First-principles data

C4H7BrINTe2 (space group Cc), at 6 GPa; r2SCAN+D4; me* 1.52 m_0
InB3AsSb3 (space group Amm2); PBEsol; calculated band gap 0.00 eV
Pd8Ge (space group I4/mmm); PET-MAD-S 1.6 (machine-learned potential); elastic constant C44 55.91 GPa; ν_VRH 0.416; longitudinal acoustic velocity (polycrystalline average) 4.182 km s⁻¹; transverse wave speed cT in a polycrystalline solid 1.584 km s⁻¹; elastic-constant Debye temperature TD 217.9 K
B6P3AsSb2 (space group P3m1); LAK; E_form 0.01 eV per atom
Sn5PbSe8 (space group C2/m); r2SCAN+rVV10; electronic density of states near the Fermi level (within about 0.4 eV) 0.444 states/eV per atom
Mg2ScSbO6 (space group R3); HSE06; calculated band gap 5.72 eV
Ge3SSe2Te3 (space group P3m1); rev-vdW-DF2; volume per atom 24.4 Å³/atom
C10H16O5 (space group P1), at 0.5 GPa; rVV10; lowest zone-center optical phonon frequency (negative if imaginary) 65.21 cm^-1
Au3VTe4 (space group P-42m); HSEsol; calculated band gap 0.00 eV
ordered BaMgSi0.5Ge0.5 (space group Pmc21); r2SCAN; E_form -0.51 eV per atom
SrNbSe3 (space group Pm-3m); MACE-MPA-0 (machine-learned potential); lowest zone-center optical phonon frequency (negative if imaginary) -63.31 cm^-1
Y2CoNi3Si4 (space group P-4m2), +1.5% biaxial strain in the (100) plane, other dimensions held; r2SCAN; electronic density of states near the Fermi level (within about 0.2 eV) 0.400 states/eV per atom; spin polarization near the Fermi level 12.18 %; max. atomic spin moment ms 0.891 μ_B
MnFe6Ge (space group P-6m2), +3.6% uniaxial strain along [11-20], other dimensions held; PBEsol+DMFT; maximum long-time d-shell magnetic moment in the paramagnetic phase 3.403 μ_B; maximum instantaneous local moment of a d shell 3.602 μ_B
Cu2HfTe3 (space group P21/m); r2SCAN+D3(BJ); mean Hf-site bond distance (CN = 10) 2.921 Å
Ag4In4Se5S3 (space group P1), +2% biaxial strain in the (001) plane; r2SCAN; energy relative to the unstrained structure 4.509 meV per atom; average in-plane stress (σxx + σyy)/2 (tensile > 0) 1.396 GPa
Sc3Au2Ag (space group P4/mmm); MACE-MPA-0 (machine-learned potential); bulk modulus K 79 GPa